Simulation summary

formula, case, experimental value, theory, mean electron mass [electron masses]
zeta-niobium pentoxide, "+2% uniaxial strain along [010], other dimensions held", "Nb2O5 (α): electron mass = 4 m_e (oxygen-deficient, n-type, Seebeck effect)", PBE, 1.13